With HSE06, we obtain for migration of the boron interstitial in diamond (carbon) (path: the lowest for long-range travel, charge -1) (remark: the same calculation in r2SCAN missed its lab check) a migration volume (positive if pressure raises the barrier) of -0.7 Å3, a dE_m/dε for in-plane biaxial strain, (001) plane (ε > 0 in tension, min. over orientations) of -249 meV/%, a strain derivative of the migration barrier for biaxial strain in the (001) plane (tensile positive), maximum over orientations of 244 meV/%, a min. dE_m/dε over orientations (uniaxial stress ∥ [110], tensile ε > 0) of -150 meV/% and a max. dE_m/dε over orientations (uniaxial stress ∥ [110], tensile ε > 0) of 203 meV/%.

Calculations on Ru migration by the interstitial mechanism in HfO2 (space group Pca21) (path: the lowest for long-range travel along one line, charge +1) with HSE06 (remark: a rival form or path lies close; not checked against measurements) yield a migration volume (positive if pressure raises the barrier) of 3.6 Å3.

With r2SCAN, we obtain for migration of the platinum interstitial in 4H-silicon carbide (space group P6$_{3}$mc) (path: the lowest for long-range travel within one plane, charge +2) (remark: a rival form or path lies close; not checked against measurements) a migration volume (positive if pressure raises the barrier) of -0.2 Å3, a ∂E$_{m}$/∂ε$_{biax}$ in the (001) plane, tensile strain positive of 80 meV/%, a min. dE_m/dε over orientations (uniaxial stress ∥ [100], tensile ε > 0) of -22 meV/% and a max. dE_m/dε over orientations (uniaxial stress ∥ [100], tensile ε > 0) of 141 meV/%.